Calculated properties

formula & space group & case & method & remark & result \\
\hline
MgGaAlS₃Se & Cm, #8 & - & hybrid DFT (HSE06) & - & computed band gap 3.3 eV \\
ordered Sn₀.₁Si₀.₉ & I-4, #82 & - & M11 & - & computed widest gap near the Fermi level 5.395 eV; computed gap between filled and empty levels 5.395 eV \\
fluorite-type PtAl₂ & Fm-3m, #225 & antimony at the platinum position (Sb_Pt), 1/16 substitution & optB88-vdW & doubtful: it includes the strain energy of another functional's geometry & substitution energy 2.5 eV \\
Zr₂MoRh & P4/mmm, #123 & neutral rhodium vacancy (V_Rh), 32-atom supercell, referenced to the pure elements & MACE-MPA-0 (machine-learned potential) & - & formation energy 2.3 eV \\
LiAlSe₂ & I-42d, #122 & - & hybrid DFT (HSE06) & - & volume 23 Å³ per atom \\
RhNiAuIn & F-43m, #216 & neutral gold vacancy (V_Au), cell size N_atoms = 32 & DFT (PBEsol) & - & density of states within about 0.4 eV of the Fermi level 0.794 states/eV per atom \\
Pb3CdSeTe3 & Cm & - & HISS & - & electron effective mass 0.20 electron masses \\
In₄Ga₂PAs₅ & Pm, #6 & neutral antisite indium on the gallium sublattice (In_Ga) (site 1 of 2), cell size N_atoms = 24 & mBEEF & - & computed widest gap near the Fermi level 0.368 eV; computed gap between filled and empty levels 0.368 eV \\
Ni2Rh2Pd & Immm & - & DFT (r2SCAN) & - & magnetic moment 0.7 μB per atom \\
LaZnIn & P6₃mc, #186 & silver at the indium position (Ag_In), 1/8 substitution & DFT (PBEsol) & - & substitution energy 0.9 eV \\
Ru₂Co₅ & R-3m, #166 & - & PET-OMat-S (machine-learned potential) & - & volume 12 Å³ per atom \\
InAl4AsSb4 & R3m & Mg substituting for In, 1 in 4 & hybrid DFT (HSE06) & doubtful: it includes the strain energy of another functional's geometry & substitution energy 0.1 eV \\
H₂MnOCl₂ & Pnma, #62 & (100) face, 8.9 Å slab & N12 & - & magnetic moment 0.8 μB per atom \\
WCo₂Pt & I-4m2, #119 & (100) face, 3.7 Å slab & hybrid DFT (HSE06) & - & magnetic moment 0.9 μB per atom \\
ordered Hf₀.₅Ti₀.₅NiCuGa & P-4m2, #115 & neutral antisite hafnium on the copper sublattice (Hf_Cu), cell size N_atoms = 32 & DFT (r2SCAN) & - & density of states within about 0.4 eV of the Fermi level 0.414 states/eV per atom \\
In5GaAs2Sb4 & P1 & neutral Ga-on-Sb antisite (site 4 of 4), 36-atom cell & DFT (LDA) & - & computed gap between filled and empty levels 0.000 eV \\
Ga₂Al₅N₇ & C2/m, #12 & (100) face, 9.1 Å slab & HSE12s & doubtful: the cells may differ in a second way, such as a distortion that only some of them made, so their differences needn't come from the stated change & ionization energy 5.6 eV \\
Mg₆S₅Se & C2/m, #12 & (010) face, 11.1 Å slab & DFT (LDA) & - & ionization energy 5.4 eV \\
beta-NaS & - & - & hybrid DFT (HSE06) & - & electron effective mass 0.53 electron masses \\
HfZrTiNi₄As₄ & Pm, #6 & - & DFT (PBEsol) & - & computed band gap 0.0 eV \\
Pt7Ag6 & R-3m & (10-11) surface, 13.5 Å film & hybrid DFT (HSE06) & - & density of states within about 0.2 eV of the Fermi level 0.393 states/eV per atom \\
Ca₅LaN₄ & C2/m, #12 & - & DFT (PBEsol) & - & density of states within about 0.2 eV of the Fermi level 0.238 states/eV per atom; shear modulus (Hill average) 35.67 GPa; Young's modulus (Hill average) 89.30 GPa; Poisson's ratio (Hill average) 0.252; longitudinal speed of sound in a polycrystal 5.720 km/s; transverse speed of sound in a polycrystal 3.294 km/s \\
IrPt & P4/nmm, #129 & (100) face, 6.8 Å slab & DFT (PBEsol) & - & density of states within about 0.2 eV of the Fermi level 1.477 states/eV per atom \\
ordered CdS₀.₅Se₀.₅ & P-4m2, #115 & neutral selenium vacancy (V_Se), cell size N_atoms = 32 & HSEsol & - & computed widest gap near the Fermi level 1.682 eV; computed gap between filled and empty levels 1.682 eV \\
Sc₂Mn₃Zn₄ & Fmmm, #69 & - & DFT (r2SCAN) & - & volume 14 Å³ per atom \\
LaYCu₂Hf₄N₈ & Amm2, #38 & - & hybrid DFT (HSE06) & - & mean distance from Y to its 2 nearest neighbours 2.298 Å \\
K₂SrSnCl₆ & R3, #146 & - & DD-RSH-CAM & - & computed widest gap near the Fermi level 6.079 eV; computed gap between filled and empty levels 6.079 eV \\
Rb₂ReCl₆ & Fm-3m, #225 & (111) face, 11.5 Å slab & DFT (r2SCAN) & not the ground state & computed band gap 1.9 eV \\
ScPtCu & I4mm, #107 & (100) face, 8.4 Å slab & WC & doubtful: it includes the strain energy of another functional's geometry & surface energy 2.1 J/m² \\
GaBNP & C2/m & sheet, 1 layer & HSE06+D3 & - & computed smallest direct gap 3.187 eV \\
In2TeSe & - & sheet & DFT (LDA) & doubtful & ionization energy 5.9 eV \\
Sc3RuAl3Sn2 & P-62m & Lu substituting for Sc, 1 in 9 & rev-vdW-DF2 & - & density of states within about 0.4 eV of the Fermi level 0.365 states/eV per atom \\